DFT results

aluminium (Fm3̄m, #225), gallium atoms randomly occupying aluminum lattice sites, concentration of 5.8 per 100 host sites by GGA-PBEsol => minimum Ga–Ga nearest-neighbor distance 2.90 Å, shortest Ga–Al distance 2.81 Å, minimum Al–Al nearest-neighbor distance 2.82 Å